{"compound": "Ti", "space_group": "No. 194", "system": "Ar at a vacancy trap site, nearest neighbors of Ar: 12 Ti", "method": "DFT (r2SCAN)", "Ar vibrational energy ħω (lowest of three modes, frozen host lattice) [meV]": 9, "ħω_2 of Ar in the frozen host (ω1 ≤ ω2 ≤ ω3) [meV]": 12, "highest Ar vibrational frequency ħω in the rigid-lattice approximation [meV]": 13}
{"compound": "Ru2Al3", "space_group": "I4/mmm", "system": "Ar migration by the interstitial mechanism, at the highest saddle for diffusion in three dimensions, Ar next to 4 Al and 2 Ru", "method": "DFT (r2SCAN)", "energy ħω of the lower of the two Ar modes transverse to the diffusion path (frozen lattice) [meV]": 25, "upper local-mode energy ħω_⊥ of argon transverse to the path (frozen host) [meV]": 52}